* RhB in P63/mmc: r²SCAN N(E) within ~0.2 eV of EF 0.121 states/eV per atom, shear modulus (VRH average) 114.1 GPa, polycrystalline Young's modulus (Hill) 303.0 GPa, elastic constant C11 458.9 GPa, elastic constant C12 214.3 GPa, elastic constant C13 251.7 GPa
* Ga3BAsSb2P in Pm: r²SCAN N(E) within ~0.2 eV of EF 0.038 states/eV per atom
* Zn3SiAl in P63mc: HSE (remark: doubtful: the k-mesh, or the interpolation on it, may be too coarse) N(E) within ~0.2 eV of EF 0.344 states/eV per atom
* Ta2Zr2VN5 in P-6m2: SCAN N(E) within ~0.2 eV of EF 0.398 states/eV per atom
* B2 NiAl in Pm-3m, +1.5% shear strain between [110] and [001]: GGA-PBEsol N(E) within ~0.2 eV of EF 0.412 states/eV per atom, ⟨vF⟩ 7.043 10⁵ m/s, E_strain 1.121 meV atom⁻¹, τ 2.019 GPa
* Mg2BC2 in I4/mmm: MS-B86bl N(E) within ~0.2 eV of EF 0.189 states/eV per atom
* Ru2CuAl3 in P3m1, on the lattice of Ag2CuAl3: HSE N(E) within ~0.2 eV of EF 0.573 states/eV per atom
* SrMgPd2Zn2 in P-3m1: r²SCAN N(E) within ~0.2 eV of EF 0.402 states/eV per atom
* Ti4PdHg in P4/mmm, on the lattice of Zr4PdHg: GGA-PBEsol N(E) within ~0.2 eV of EF 1.052 states/eV per atom
* Hf2TaAl in P4/mmm: SCAN+rVV10 N(E) within ~0.2 eV of EF 1.022 states/eV per atom, ⟨vF⟩ 3.062 10⁵ m/s
* ZrCo2P2 in P-3m1, at 1.5 GPa: r2SCAN+rVV10 N(E) within ~0.2 eV of EF 0.801 states/eV per atom
* Ti3PtZn2 in P4mm: HSE03 N(E) within ~0.2 eV of EF 0.412 states/eV per atom
* NbB2 in I41/amd: vdW-DF3-opt2 N(E) within ~0.2 eV of EF 0.338 states/eV per atom
* Ag4AuSn in C2, -3.6% uniaxial strain along [001]: HSE N(E) within ~0.2 eV of EF 0.233 states/eV per atom, tension-positive uniaxial stress -1.120 GPa
* Mg2IrPtCu4 in I4/mmm: MS2 N(E) within ~0.2 eV of EF 0.334 states/eV per atom
* NbMo2Rh in Ama2: r²SCAN N(E) within ~0.2 eV of EF 1.108 states/eV per atom
* LaZrPd2Sb2 in P-3m1: GGA-PBEsol N(E) within ~0.2 eV of EF 0.543 states/eV per atom, shear modulus (VRH average) 39.85 GPa, polycrystalline Young's modulus (Hill) 106.0 GPa, elastic constant C11 197.7 GPa, elastic constant C12 86.30 GPa, elastic constant C13 69.92 GPa
* AuCu2Ag in Pmmm: GGA-PBEsol (remark: doubtful: the average over energy may be far from the value at the Fermi level itself, and can even change the other way) N(E) within ~0.2 eV of EF 0.284 states/eV per atom
* Pd2InTi in P4/mmm: DFT-LDA N(E) within ~0.2 eV of EF 0.614 states/eV per atom, ⟨vF⟩ 3.294 10⁵ m/s
* LaScGa2 in P4/mmm, +0.5% uniaxial strain along [001]: r²SCAN N(E) within ~0.2 eV of EF 0.558 states/eV per atom, ⟨vF⟩ 4.111 10⁵ m/s, E_strain 0.100 meV atom⁻¹, tension-positive uniaxial stress 0.443 GPa
* SrIrSn in P4/nmm: r2SCAN+SOC N(E) within ~0.2 eV of EF 0.542 states/eV per atom
* RhSn2 in Fm-3m: DFT-LDA N(E) within ~0.2 eV of EF 0.374 states/eV per atom, ⟨vF⟩ 8.593 10⁵ m/s, shear modulus (VRH average) 35.86 GPa, polycrystalline Young's modulus (Hill) 98.13 GPa, elastic constant C11 177.1 GPa, elastic constant C12 97.44 GPa
* Ag2Ga2S3Te in P3m1, at 1 GPa: optB88-vdW N(E) within ~0.2 eV of EF 0.319 states/eV per atom
* Ni5Al3 in Cmmm: WC N(E) within ~0.2 eV of EF 0.488 states/eV per atom
* TiNbMo2 in Pm: vdW-DF-cx N(E) within ~0.2 eV of EF 1.048 states/eV per atom, ⟨vF⟩ 3.981 10⁵ m/s
* SnGe in C2/m: SCAN N(E) within ~0.2 eV of EF 0.033 states/eV per atom
* Mn in R-3m, -2% biaxial strain in the (0001) plane: r²SCAN N(E) within ~0.2 eV of EF 1.281 states/eV per atom, ⟨vF⟩ 3.095 10⁵ m/s, E_strain 17.89 meV atom⁻¹, mean in-plane normal stress in the tension-positive convention -14.35 GPa
* LaTi2Zn4 in I4/mmm: SOGGA N(E) within ~0.2 eV of EF 0.651 states/eV per atom
* BaAg2GaGe in I-4m2: MS-PBEl N(E) within ~0.2 eV of EF 0.511 states/eV per atom
* D019 MoRh3 in P63/mmc: HSE12s N(E) within ~0.2 eV of EF 0.626 states/eV per atom
* Zr2TiN in P63/mmc: r2SCAN+D3(BJ)-ATM N(E) within ~0.2 eV of EF 0.761 states/eV per atom
* TiCu2Ni2 in I4/mmm, on the lattice of TiCu2Al2: r2SCAN+rVV10 N(E) within ~0.2 eV of EF 0.835 states/eV per atom, spin polarization P close to the Fermi level -19.29 %, maximum local spin moment 0.801 Bohr magnetons